DFT results

Within CHGNet 0.3.0 (machine-learned potential), ZrRuN2 (space group R-3m, rhombohedral) (at 10 GPa) is found to have a volume per atom of 10.7 Å³/atom.
Within DFT (PBEsol), AlNO4 (space group P3_121, trigonal) is found to have a volume per atom of 9.8 Å³/atom.
Within DFT-LDA, CdRuPAs (space group R3m, rhombohedral) (remark: doubtful: it includes the strain energy of another functional's geometry) is found to have a formation energy of 0.14 eV/atom.
YSc2InN4 (space group I4/mmm, tetragonal) (+4.5% shear strain between [110] and [001]) was studied in r2SCAN meta-GGA, where its mh* (harmonic average over directions) equals 0.423 m_e, its strain energy equals 10.86 meV atom⁻¹ and its shearing stress (τ) equals 6.090 GPa.